| Formula | Space group | Case | lab value | Method | Result |
|---|---|---|---|---|---|
| RaSn$_{2}$Se$_{5}$ | Pbam | (010) facet | - | r2SCAN+rVV10 | surface energy per unit area 0.40 J m⁻² |
| PbAl2Si2O8 | P-3 | - | PbAl2Si2O8 (triclinic lead feldspar): density = 4.093 g/cm³ | r2SCAN meta-GGA | density ρ 4.11 g/cm3; E$_{compound}$ − E$_{competing}$ phases -7 meV/atom; energy of cohesion 6.13 eV per atom |
| Cs$_{2}$Mg$_{2}$RhSb$_{3}$O$_{12}$ | P$\bar{1}$ | - | - | r2SCAN meta-GGA | shear elastic modulus 34 GPa; modulus of elasticity in tension 89 GPa |
| LaIrIn | P6$_{3}$/mmc | - | - | r2SCAN meta-GGA | density ρ 10.20 g/cm3; E$_{compound}$ − E$_{competing}$ phases 165 meV/atom; energy of cohesion 5.09 eV per atom; electronic density of states at the Fermi level N(E$_{F}$) 0.78 per eV per atom |
| Ti$_{3}$Sn$_{2}$O$_{8}$ | R32 | - | - | the study of doping limits (r2SCAN+rVV10, against HSE06's band edges) | lowest Fermi level attainable by p-type doping, referenced to the VBM 1.27 eV; n-type dopability limit below the conduction-band minimum (CBM) 0.17 eV; lower of the two doping limits, each measured into the gap from its band edge 0.17 eV |
| K$_{4}$Cu$_{3}$NiS$_{5}$ | Pm | - | - | r2SCAN meta-GGA | atomic volume 28.4 A^3/atom |
| YCu$_{6}$Ga$_{6}$ | Immm | - | - | r2SCAN meta-GGA | shear elastic modulus 72 GPa; modulus of elasticity in tension 179 GPa |
| FeTaO4 | P-421m | - | - | r2SCAN meta-GGA | K$_{0}$ 220 GPa |